DFT results

With DFT-r2SCAN, we obtain for HfO2:S in the polar Pca21 orthorhombic phase, 3.12% anion-site substitution (stress-free, Hf32O62S2 cell, uniform polarization reversal with oxygen crossing the cation planes, through Pbcm) (remark: not checked against measurements) a polarization reversal barrier of 128.5 meV per formula unit, an energy of the switched state referenced to the as-built state, dopants staying on the same sites of 0.1 meV per formula unit and a half of the polarisation reversal 2P_s along the c-axis of 62.6 μC/cm².
Calculations on Ga-site Cr (Cr_Ga) in gallium antimonide (GaSb) (net spin 3 μB at charge 0 and 4 μB at charge -1) with DFT-HSE06 (remark: may be a broken-symmetry spin state; from an extrapolated curve; such barriers missed their lab check, and real ones can be far lower) yield a classical thermal barrier for electron capture from the 1D configuration-coordinate model, starting charge state 0 of 0.66 eV and a classical thermal barrier for hole capture from the 1D configuration-coordinate model, starting charge state -1 of 0.08 eV.
Calculations on an O atom (bonded to 3 Ga; 2.51 Å from the defect) at interstitial H (charge -1; as H on metal; nearest metals Ga at 1.6 Å, Ga at 1.7 Å, Ga at 2.7 Å, Ga at 3.1 Å and Ga at 3.1 Å) in amorphous In-Ga-O with In:Ga = 1:5 with HSE06 on r2SCAN geometries (remark: such values missed their lab check; a learned potential made the glass; usually not the lowest form at this charge) yield a ¹⁷O quadrupolar coupling constant C_Q of 5.45 MHz.
With rev-vdW-DF2, we obtain for RuF5 on Ru(0001) with 9.8 preadsorbed O atoms per nm² (1.02 nm² cell) a q_Bader(ads) of -0.48 e, a ΔΦ_ads of 1.03 eV and a largest harmonic frequency of the adsorbed species of 660 cm⁻¹.
With ωB97M-V/SMD//B3LYP-D4, we obtain for the aqueous reaction H3PO4 + GeF2(OH)(OSiH3) → P(O)(OH)2(OGeF2(OH)) + SiH3(OH) (undissociated molecules at 1 mol/L in pure water, no explicit solvent) (remark: checked against only a few measurements) a ΔG of reaction (25 °C) of 15.4 kJ/mol and an electronic reaction energy of 12.1 kJ/mol.
Calculations on polar orthorhombic (Pca21) HfO2 with La on 6.25% of the cation sites and P on 6.25% of the cation sites (stress-free, one quasi-random Hf28La2P2O64 cell) with r2SCAN+rVV10 (remark: the polar phase is strongly distorted) yield an ECN of O of 2.9 and an average bond distance of O to its bonded neighbors of 2.049 Å.
Calculations on Rh on Si's site in Ti5Si3 (P63/mcm) with PBEsol on r2SCAN geometries (remark: not checked against measurements) yield a heat of solution of rhodium (references: bulk Rh and bulk Si) of 1.37 eV.
Calculations on the reaction Ta(CH3)3Cl2* + H* → Ta(CH3)3Cl* + HCl* on Si-terminated TaSi2(10-12) precovered with 13.8 H per nm² (1.53 nm² cell) with optB88-vdW//rev-vdW-DF2 (remark: the same calculation in rev-vdW-DF2 missed its lab check on clean surfaces' barriers; the layer rearranges into a higher form than its reference, and a lower one may exist; it binds differently on the clean surface) yield a transition-state energy relative to that on the clean surface, both referenced to the gas phase of 1.44 eV.